Computed values

1. glassy InGaZnO$_4$, Ga atom (bonded to 4 O; 3.87 Å from the defect) at an O vacancy (charge 0; the missing O was bonded to 1 In, 1 Ga and 2 Zn; nearest metals In at 1.7 Å, Zn at 1.9 Å, Zn at 2.1 Å, Ga at 2.6 Å and In at 3.3 Å): r2SCAN meta-GGA (remark: such values missed their lab check; a learned potential made the glass) quadrupole interaction constant C_Q of the ⁷¹Ga nucleus 24.7 MHz, asymmetry η$_Q$ of the quadrupole coupling tensor 0.36